| crystal | symmetry | system | functional | remark | result |
|---|---|---|---|---|---|
| EtOH adsorbed on α-cristobalite SiO2(101) with 4.9 OCH3 per nm² | - | not dissociated, surface concentration 0.61E14 cm-2 | rev-vdW-DF2//r2SCAN+rVV10 | not checked against measurements; distant slab atoms move, so it may depend on the cell's size | adsorption energy (negative if bound) -0.44 eV |
| ordered Hf₀.₅Zr₀.₅O₂ | Pc, No. 7 | O-site N paired with Hf-site Si (N_O–Si_Hf), polar orthorhombic phase, Hf and Zr in alternate (001) planes, charge +2, spin 1/2, on the O site with 2 Hf and 2 Zr at a mean 2.19 Å, about C1 symmetry, nucleus: O with 1 N at 1.36 Å, 1 Zr at 2.15 Å and 1 Hf at 2.24 Å, 1.36 Å from the atom with the most spin | hybrid DFT (HSE06) | - | principal ¹⁷O hyperfine value (smallest in size) 12.2 MHz; principal ¹⁷O hyperfine value (middle in size) 15.6 MHz; principal ¹⁷O hyperfine value (largest in size) -98.1 MHz; core-polarization part of the isotropic ¹⁷O hyperfine coupling 29.8 MHz |
| α-Al2O3 | R-3c | Si on Al's site next to Zn on Al's site, charge -1, spin 1/2, about C1 symmetry, nucleus: Si with 3 O at 1.68 to 1.74 Å, part of the defect and with the most spin | r2SCAN on HSE06 geometries | this charge is never the stable one | net spin on the atom (in its Voronoi cell) 0.514 electrons |
| bulk InSb (F-43m) in which 3.12% of the antimony sites are occupied by silicon (impurity density 4.5×10²⁰ cm⁻³) | - | periodic dopant array, charge state q = 0, cell fixed to the undoped r2SCAN+rVV10 lattice, no SOC | LAK on r2SCAN geometries | the same calculation in HSE06 missed its lab check | rise of the absorption edge 0.397 eV; optical effective mass of the holes 0.383 m_e; unscreened plasma energy 1.27 eV |
| S-site-doped 2H-WS₂ (P63/mmc) with an atomic ratio Sb/(S + Sb) of 1% (3.7×10²⁰ cm⁻³) | - | bulk layered material, ordered neutral dopants, lattice constants fixed at pristine r2SCAN+rVV10 values, SOC neglected | r2SCAN on r2SCAN+rVV10 geometries | not checked against measurements | shift of the valence band edge on doping (aligned at the host's cores) 0.042 eV; spectral weight kept by the valence band edge 97 %; share of the valence band edge on Sb 1.6 %; shift of the conduction band edge on doping (aligned at the host's cores) 0.005 eV; spectral weight kept by the conduction band edge 98 %; share of the conduction band edge on Sb 0.4 % |
| added Rh atom in a-Zr₂Al₂O₇ | - | ground-state site in each structural model, averaged over models | DD-PBE0 on r2SCAN geometries | not checked against measurements; a learned potential made the glass | transition level above valence band (+3/+2) 2.45 eV; transition level above valence band (+2/+1) 2.91 eV; transition level above valence band (+1/-1) 4.24 eV |
| Ta substituting for Si at the coincidence interface of Si-terminated CoSi2(111) with β-Si3N4(0001) | - | one solute atom per 0.49 nm², matched at 4:1 surface cells, rotated by 0°, Si3N4 strained by -1.2% and -1.2% | RPBE | not checked against measurements; an idealized interface, with no sites tried inside the Si3N4; depends on the coverage, as the cell is narrow | segregation energy from a substitutional site in bulk CoSi2 (negative if bound) (most stable site) -0.08 eV |
| the reaction Al(CH3)2Cl* → Al(CH3)Cl* + CH3* on Al-terminated RuAl(100) precovered with 2.5 (EtCp) per nm² | - | 1.61 nm² cell | rev-vdW-DF2 | the barrier may be too high, as the path starts above the reactants' lowest state; the saddle has no imaginary mode on a rigid slab; the layer rearranges into a higher form than its reference, and a lower one may exist; the search may have missed a lower arrangement of the layer | Al-C distance in the transition state (breaking bond) 2.83 Å; net Bader charge on the adsorbate in the transition state -0.38 e; zero-point correction to the forward barrier -0.01 eV |
| platinum dialuminide | Fm-3m, No. 225 | fluorite phase, compressive loading parallel to [110], uniaxial stress condition | DFT (r2SCAN) | - | stiffness of the softest long-wavelength acoustic wave (at 4% compressive strain) 12.3 GPa; stiffness of the softest long-wavelength acoustic wave (at 5% compressive strain) 11.1 GPa |
| adsorbed N₂O on Me-amd-precovered (2.5 nm⁻²) Ir(111) | - | 1.61 nm² cell, Me-amd: N,N'-dimethylacetamidinate | optB88-vdW//rev-vdW-DF2 | the same calculation in rev-vdW-DF2 missed its lab check on clean surfaces; the clean surface's cell may differ in width | change in adsorption energy from the clean surface (positive if weaker) -0.55 eV |
| zinc-blende InP | F-43m | Ru on In's site, net spin 1 μB at charge 0 and 2 μB at charge -1 | HSE06 + one-dimensional multiphonon theory | other routes probably dominate; such values missed their lab check badly, and real capture can be far faster | direct multiphonon capture cross-section at 300 K (electron capture at charge 0) 4.4e-20 cm²; direct multiphonon capture cross-section at 150 K (electron capture at charge 0) 5.5e-20 cm²; direct multiphonon capture cross-section at 450 K (electron capture at charge 0) 3.5e-20 cm²; direct multiphonon capture coefficient at 300 K (electron capture at charge 0) 1.8e-12 cm³/s; activation energy of the capture cross-section near 300 K (electron capture at charge 0) -0.01 eV |
| B-Ta2O5 | C2/c | interstitial Co | DFT (r2SCAN) | this charge state isn't settled | distance from the Co atom to its nearest neighbour, O (charge +5) 1.78 Å; distance from the Co atom to its nearest neighbour, O (charge +4) 1.81 Å; distance from the Co atom to its nearest neighbour, O (charge +3) 1.88 Å; distance from the Co atom to its nearest neighbour, O (charge +2) 1.97 Å; distance from the Co atom to its nearest neighbour, O (charge +1) 1.99 Å; distance from the Co atom to its nearest neighbour, O (charge -1) 1.81 Å |
| aniline/Au(111) adsorption system with a clean substrate surface | - | not dissociated, surface concentration 0.86E14 cm-2 | r2SCAN+rVV10 | this method missed its lab check; the real surface's reconstruction is left out | adsorption energy (negative if bound) -1.17 eV |
| B1 magnesium oxide | - | O-site F paired with Mg-site Ga (F_O–Ga_Mg), charge +1, spin 1/2, about C4v symmetry, nucleus: F with 5 Mg at 1.95 to 2.21 Å, part of the defect, 2.55 Å from the atom with the most spin | r2SCAN on HSE06 geometries | this charge is never the stable one | net spin on the atom (in its Voronoi cell) 0.091 electrons |
| AuAl2 | Fm-3m | free-standing 3.12 nm thick (111) film, 27 atomic layers, both faces Al-terminated and cut 0.87 Å above the next Au layer, 300 K, current along [10-1] | RPBE on rescaled r2SCAN geometries | not checked against measurements | ballistic conductance per width (Fermi level shifted by -0.2 eV) 23.3 G₀/nm; ballistic conductance per width (Fermi level shifted by -0.1 eV) 22.2 G₀/nm; ballistic conductance per width (Fermi level shifted by +0.1 eV) 21.8 G₀/nm; ballistic conductance per width (Fermi level shifted by +0.2 eV) 21.6 G₀/nm |
| ordered Mg₀.₇₅Cd₀.₂₅Te | P-43m, No. 215 | B at an interstitial site (Bᵢ), atomically ordered alloy | DD-RSH-CAM | a lower state may be missing; spin-orbit coupling matters here, and is left out; a charge may not be stable; this method missed its lab check | transition level above valence band (-1/-2) 3.23 eV; transition level below conduction band (-1/-2) 0.12 eV |
| gaseous GaCl2 | - | name: gallium dichloride | binary-encounter-Bethe (BEB) theory on G0W0 levels//ωB97X-D3(BJ) | not checked against measurements | total electron-impact ionization cross section at 70 eV 9.76 Å²; total electron-impact ionization cross section at 100 eV 9.38 Å²; total electron-impact ionization cross section at 200 eV 7.47 Å²; total electron-impact ionization cross section at 500 eV 4.54 Å²; total electron-impact ionization cross section at 1000 eV 2.83 Å² |
| V_O defect in the vicinity of the polar-face 4H-SiC/nitrided SiO₂ interface | - | 0.4 Å into the amorphous SiO2 from interface 1, the Si face, (0001), of 4H-SiC against nitrided SiO2, total charge 0, reaction: Si-Si + NH3 → Si-NH2 + H-Si | r2SCAN+rVV10 | one path at one site in one model; an end point may not be fully relaxed; may include a change elsewhere in the stack; not checked against measurements | reverse barrier 1.34 eV |
| Cu₂Al₃ | P-3m1, No. 164 | freestanding 2.99 nm (0001) film, atomic layers: 30, termination: Al on Cu (both surfaces), as-cut outer layer spacing: 0.95 Å | DFT (r2SCAN) | magnetic here, unlike the bulk, perhaps spuriously; another spin state competes | largest atomic magnetic moment 0.06 μB; lowest atomic magnetic moment (negative if opposed to the largest) 0.00 μB; net sum of the atomic magnetic moments (per 30-atom cell) 0.20 μB |
| o-hafnium oxide | Pca2₁, No. 29 | Hf-site La paired with O-site N (La_Hf–N_O), global-minimum configuration found for each charge state | DFT (r2SCAN) | not checked against measurements | lowest principal value of the elastic dipole (positive if it expands the crystal) (charge 0) 13.8 eV; middle principal value of the elastic dipole (positive if it expands the crystal) (charge 0) 16.5 eV; highest principal value of the elastic dipole (positive if it expands the crystal) (charge 0) 29.4 eV |
| rutile (titanium dioxide) | - | Ti-site Ir (Ir_Ti), charge +2, spin 3/2, about D2h symmetry, nucleus: O with 3 Ti at 1.93 to 2.00 Å, 4.56 Å from the atom with the most spin, mean of 8 alike | PBEsol on HSE06 geometries | the sign means little, as η is near 1 | quadrupole coupling eQVzz/h of ¹⁷O -1.04 MHz |
| amorphous In-Ga-Zn-O (In:Ga:Zn = 3:1:2) | - | O atom (bonded to 2 In and 2 Zn; 2.58 Å from the defect) at an O vacancy with one H 3.3 Å away (charge -1; as H on metal; the missing O was bonded to 3 In and 1 Zn; the metals nearest to the vacant site are In at 1.7 Å, In at 2.1 Å, In at 2.5 Å, In at 2.7 Å and Zn at 3.7 Å) | HSE06 on r2SCAN geometries | such values missed their lab check; a learned potential made the glass; it may ionize in a larger cell; metals trap two of the electrons, and in HSE06 such forms are almost never as stable as charge +1 | quadrupole coupling C_Q of ¹⁷O -1.09 MHz |
| amorphous InGaO_x (In/Ga = 1/2) | - | O atom (bonded to 3 In at 2.10 to 2.11 Å), defect-free, melt-quenched sample 6 | DFT (r2SCAN) | such values missed their lab check; a learned potential made the glass | quadrupole coupling C_Q of ¹⁷O 3.00 MHz; field-gradient asymmetry η 0.54 |
| polar orthorhombic (Pca21) Hf0.5Zr0.5O2 with Sr on 3.12% of the cation sites and Ta on 6.25% of the cation sites | - | stress-free, one quasi-random Zr15Hf14Ta2SrO64 cell, single domain, axis 1 the long one and 3 along the polarization as counted from fluorite | hybrid DFT (HSE06) | not checked against measurements | elastic constant C11 343 GPa; elastic constant C22 398 GPa; elastic constant C33 388 GPa; elastic constant C23 129 GPa; elastic constant C13 98 GPa; elastic constant C12 133 GPa |
| vitreous La₂Si₂O₇ | - | reaction Si-O + HF → Si-F + H-O of one molecule with one Si-O bond, at one 1.61 Å bond picked as typical, with the attacked Si bonded to 4 O, and the leaving O to 1 Si and 3 La at angles of 94°, 96° and 145° to the bond, before the molecule comes | r2SCAN+rVV10 | a learned potential made the glass | Bader charge of the attacked Si 3.21 e; Bader charge of the leaving O -1.55 e |
| SiHF₃(ads) → SiHF₂(ads) + F(ads) on tetragonal MoSi₂(110) (Mo/Si termination) | - | - | harmonic transition-state theory on rev-vdW-DF2 | this method missed its lab check on barriers; it probably has a faster way to split | log10 of the forward rate constant in s⁻¹ (200 °C) 1.0; log10 of the forward rate constant in s⁻¹ (300 °C) 3.0; log10 of the forward rate constant in s⁻¹ (400 °C) 4.4; log10 of the backward rate constant in s⁻¹ (300 °C, per site at unit coverages) 7.2; log10 of the reaction probability per collision from the gas (300 °C) -3.7 |
| HfO2/SiO2 on Si(001) | - | O atom (bonded to 4 Hf at 2.06 to 2.56 Å; 1.1 Å from the defect's centre; 1.9 Å into the amorphous HfO2 from the SiO2/HfO2 interface nearest the channel's upper face) at an O vacancy (charge +2; 1.6 Å into the amorphous HfO2 from the SiO2/HfO2 interface nearest the channel's upper face) in a stack | hybrid DFT (HSE06) | one small model of the interface; includes a wider rearrangement of the stack; atoms move off their sites; the defect has rebonded away from its first site | intrinsic-atomic-orbital (IAO) charge of O (ground state) -0.81 e |
| amorphous In2O3 | - | O atom (bonded to 4 In at 2.18 to 2.28 Å), defect-free, quenched sample 7 | HSE06 on r2SCAN geometries | such values missed their lab check; a learned potential made the glass | quadrupole coupling C_Q of ¹⁷O 2.22 MHz |
| alpha-quartz germanium dioxide | P3₁21, No. 152 | Niᵢ migration, path: the lowest for long-range travel along one line, charge +2 | DFT (PBEsol) | not checked against measurements | migration barrier 0.18 eV |
| polar Pca2_1 Hf₀.₅Zr₀.₅O₂(001) slab between the (110) faces of two tungsten electrodes shorted together | - | 8 cation planes thick, ordered alloy, bcc W strained to fit the film, abrupt single-domain model, polarization counted from cubic fluorite, with Nb in place of the metal of the electrode's first plane at its top interface, at the top electrode | r2SCAN+rVV10 | this method missed its lab check; includes any change in the interface's bonding | change in the electron barrier on polarization switching (pointing away from the electrode minus toward it) -0.04 eV; effective screening length -0.003 Å |
| beta-gallium oxide | C2/m, No. 12 | Ga-site Zn paired with a missing O atom (Zn_Ga–v_O), charge +1, on the O site with 3 Ga at 1.84 to 1.94 Å and the Ga site with 4 O at 1.84 to 1.87 Å, atom: O with 2 Ga at 1.82 to 1.90 Å and 1 Zn at 1.84 Å, 1.8 Å from the defect | r2SCAN ΔSCF | such values missed their lab check | core-level O 1s binding-energy shift (relative to the same site in the perfect crystal) -0.10 eV; core-level O 1s binding-energy shift (relative to the mean over O's sites in the perfect crystal) 0.02 eV; initial-state part of the O 1s shift (relative to the same site in the perfect crystal) -0.05 eV; final-state (screening) part of the O 1s shift (relative to the same site in the perfect crystal) -0.05 eV |
| palladium | Fm-3m, No. 225 | P at a vacancy trap site, vacancy creation plus P insertion beside 8 Pd, PH₃ dissociating to supply P and give off H₂ | RPBE on rescaled r2SCAN geometries | not checked against measurements; run without spin, though r2SCAN would give the crystal moments | solution energy (without zero-point energy) -0.74 eV; solution energy (with zero-point energy from r2SCAN) -0.94 eV |